Q: What does RPBE give for Al at the Σ5 (001) twist GB in fcc Rh (one segregated atom for every 0.72 nm² of boundary) (remark: the same calculation in r2SCAN missed its lab check)?
A: The segregation energy from a substitutional site in bulk Rh (negative if bound) (most stable site) is -0.14 eV.